Calculated properties

| Compound | Symmetry | Theory | Result |
|---|---|---|---|
| trigonal LiHgPaCl<sub>6</sub> | P-31c | r2SCAN+rVV10 | mean Bader basin volume (Li) 3.6 Å³; mean Bader basin volume (Hg) 44.8 Å³; mean Bader basin volume (Pa) 17.6 Å³; mean Bader basin volume (Cl) 32.3 Å³ |
| orthorhombic CaLaNi<sub>2</sub>Ga<sub>4</sub> | Amm2 | r2SCAN | mean Bader basin volume (Ca) 14.3 Å³; mean Bader basin volume (La) 22.8 Å³; mean Bader basin volume (Ni) 16.5 Å³; mean Bader basin volume (Ga) 20.0 Å³ |
| monoclinic BaYBSe<sub>4</sub> | P2<sub>1</sub>/m | r2SCAN+rVV10 | mean Bader basin volume (Ba) 27.0 Å³; mean Bader basin volume (Y) 15.4 Å³; mean Bader basin volume (B) 6.5 Å³; mean Bader basin volume (Se) 31.4 Å³ |
| tetragonal YBiO<sub>4</sub> | I4<sub>1</sub>/a | r2SCAN | mean Bader basin volume (Y) 11.9 Å³; mean Bader basin volume (Bi) 13.5 Å³; mean Bader basin volume (O) 13.4 Å³ |
| Sr2InGe | Amm2 | r2SCAN | mean Bader basin volume (Sr) 22.7 Å³; mean Bader basin volume (In) 42.5 Å³; mean Bader basin volume (Ge) 42.0 Å³ |
| hexagonal Sc<sub>4</sub>GeC<sub>2</sub>Sb | P-6m2 | r2SCAN | mean Bader basin volume (Sc) 10.6 Å³; mean Bader basin volume (Ge) 28.6 Å³; mean Bader basin volume (C) 18.0 Å³; mean Bader basin volume (Sb) 31.8 Å³ |
| monoclinic ZnNiF<sub>4</sub> | C2/c | r2SCAN+U | mean Bader basin volume (Zn) 8.8 Å³; mean Bader basin volume (Ni) 8.9 Å³; mean Bader basin volume (F) 12.1 Å³ |
| cubic CuPd<sub>5</sub>Se<sub>8</sub> | F-43m | r2SCAN | mean Bader basin volume (Cu) 15.7 Å³; mean Bader basin volume (Pd) 17.0 Å³; mean Bader basin volume (Se) 23.6 Å³ |
| Ta11Ga4 | P2/m | r2SCAN | mean Bader basin volume (Ta) 17.3 Å³; mean Bader basin volume (Ga) 16.7 Å³ |
| monoclinic Zn<sub>2</sub>NiSbO<sub>6</sub> | P2<sub>1</sub>/m | r2SCAN+U | mean Bader basin volume (Zn) 9.1 Å³; mean Bader basin volume (Ni) 7.8 Å³; mean Bader basin volume (Sb) 8.8 Å³; mean Bader basin volume (O) 11.1 Å³ |
| NH4MnAs3S6 | R3 | r2SCAN | mean Bader basin volume (N) 16.9 Å³; mean Bader basin volume (H) 3.2 Å³; mean Bader basin volume (Mn) 12.0 Å³; mean Bader basin volume (As) 20.5 Å³; mean Bader basin volume (S) 28.7 Å³ |
| cubic La<sub>3</sub>Ru<sub>4</sub>Ga<sub>4</sub> | I-43m | r2SCAN | mean Bader basin volume (La) 23.5 Å³; mean Bader basin volume (Ru) 20.3 Å³; mean Bader basin volume (Ga) 19.1 Å³ |
| Y12Ni6Sn | Im-3 | r2SCAN | mean Bader basin volume (Y) 20.1 Å³; mean Bader basin volume (Ni) 26.2 Å³; mean Bader basin volume (Sn) 48.2 Å³ |
| orthorhombic Zr<sub>5</sub>Ge<sub>2</sub>As<sub>2</sub> | Cmce | r2SCAN | mean Bader basin volume (Zr) 15.6 Å³; mean Bader basin volume (Ge) 22.8 Å³; mean Bader basin volume (As) 26.1 Å³ |
| trigonal CdIrAsO<sub>6</sub> | P-31c | r2SCAN | mean Bader basin volume (Cd) 14.4 Å³; mean Bader basin volume (Ir) 11.6 Å³; mean Bader basin volume (As) 6.1 Å³; mean Bader basin volume (O) 12.2 Å³ |
| orthorhombic Mg<sub>3</sub>RuGa<sub>2</sub> | Immm | r2SCAN | mean Bader basin volume (Mg) 6.8 Å³; mean Bader basin volume (Ru) 27.1 Å³; mean Bader basin volume (Ga) 29.4 Å³ |
| orthorhombic La<sub>2</sub>Ni<sub>2</sub>Ge | Immm | r2SCAN | mean Bader basin volume (La) 21.9 Å³; mean Bader basin volume (Ni) 17.1 Å³; mean Bader basin volume (Ge) 23.0 Å³ |
| hexagonal Zr<sub>2</sub>Co<sub>12</sub>B<sub>7</sub> | P-6 | r2SCAN | mean Bader basin volume (Zr) 11.6 Å³; mean Bader basin volume (Co) 9.9 Å³; mean Bader basin volume (B) 8.0 Å³ |
| monoclinic Cs<sub>2</sub>Np<sub>2</sub>O<sub>7</sub> | C2/m | r2SCAN+U | mean Bader basin volume (Cs) 34.6 Å³; mean Bader basin volume (Np) 14.8 Å³; mean Bader basin volume (O) 16.3 Å³ |
| NHS7 | Pnma | r2SCAN+rVV10 | mean Bader basin volume (N) 13.8 Å³; mean Bader basin volume (H) 3.0 Å³; mean Bader basin volume (S) 25.2 Å³ |
| LaBO3 | Ama2 | r2SCAN | mean Bader basin volume (La) 18.8 Å³; mean Bader basin volume (B) 1.8 Å³; mean Bader basin volume (O) 16.1 Å³ |
| hexagonal SrIr<sub>3</sub>Al<sub>2</sub> | P6/mmm | r2SCAN | mean Bader basin volume (Sr) 17.1 Å³; mean Bader basin volume (Ir) 25.8 Å³; mean Bader basin volume (Al) 5.6 Å³ |
| rhombohedral TiSeS | R3m | r2SCAN+rVV10 | mean Bader basin volume (Ti) 9.1 Å³; mean Bader basin volume (Se) 28.6 Å³; mean Bader basin volume (S) 26.3 Å³ |
| TbAsS | Pnma | r2SCAN | mean Bader basin volume (Tb) 15.7 Å³; mean Bader basin volume (As) 22.4 Å³; mean Bader basin volume (S) 24.7 Å³ |
| tetragonal Ti<sub>2</sub>VFe<sub>5</sub>B<sub>2</sub> | P4/mbm | r2SCAN | mean Bader basin volume (Ti) 8.9 Å³; mean Bader basin volume (V) 9.5 Å³; mean Bader basin volume (Fe) 12.0 Å³; mean Bader basin volume (B) 8.1 Å³ |
| monoclinic RbCuFe<sub>2</sub>Cl<sub>8</sub> | C2/m | r2SCAN+U+rVV10 | mean Bader basin volume (Rb) 28.7 Å³; mean Bader basin volume (Cu) 11.4 Å³; mean Bader basin volume (Fe) 11.4 Å³; mean Bader basin volume (Cl) 30.5 Å³ |
| La8Ge5Te | I-4 | r2SCAN | mean Bader basin volume (La) 25.2 Å³; mean Bader basin volume (Ge) 35.7 Å³; mean Bader basin volume (Te) 39.8 Å³ |
| monoclinic CaLaMnNbO<sub>6</sub> | Pc | r2SCAN+U | mean Bader basin volume (Ca) 12.1 Å³; mean Bader basin volume (La) 18.2 Å³; mean Bader basin volume (Mn) 11.8 Å³; mean Bader basin volume (Nb) 9.6 Å³; mean Bader basin volume (O) 14.4 Å³ |
| BeCdSi2As4 | I-4 | r2SCAN | mean Bader basin volume (Be) 2.9 Å³; mean Bader basin volume (Cd) 21.4 Å³; mean Bader basin volume (Si) 13.8 Å³; mean Bader basin volume (As) 29.8 Å³ |
| cubic BaFe<sub>4</sub>P<sub>12</sub> | Im-3 | r2SCAN | mean Bader basin volume (Ba) 19.4 Å³; mean Bader basin volume (Fe) 10.3 Å³; mean Bader basin volume (P) 15.4 Å³ |
| triclinic GeAsP | P1 | r2SCAN+rVV10 | mean Bader basin volume (Ge) 20.6 Å³; mean Bader basin volume (As) 24.1 Å³; mean Bader basin volume (P) 22.2 Å³ |
| tetragonal Zr<sub>2</sub>Pt<sub>9</sub>Al | P4/mmm | r2SCAN | mean Bader basin volume (Zr) 11.3 Å³; mean Bader basin volume (Pt) 17.9 Å³; mean Bader basin volume (Al) 5.7 Å³ |